* Zr3InC [Pm-3m]: DFT (r2SCAN) DOS near EF (about ±0.4 eV) 0.502 states/eV per atom
* L12 TiAl3 [Pm-3m], Mo substituting for Ti, 1 in 8: r²SCAN+SOC DOS near EF (about ±0.4 eV) 0.547 states/eV per atom
* monoclinic TaAg2Pt2 [Cm]: DFT (PBEsol) DOS near EF (about ±0.4 eV) 0.358 states/eV per atom, polycrystalline shear modulus in the Voigt-Reuss-Hill approximation 80.95 GPa, E_Hill 214.9 GPa, ω_max(Γ) of the simulation cell 202.3 cm⁻¹, enthalpy of mixing ΔH_mix from the I4/m end members TaAg4 and TaPt4 -143.8 meV per atom, Hill-averaged Poisson ratio 0.328
* δ-AuSn [P6_3/mmc], Pt_Au, sublattice concentration 1/16: hybrid DFT (HSE06) DOS near EF (about ±0.4 eV) 0.291 states/eV per atom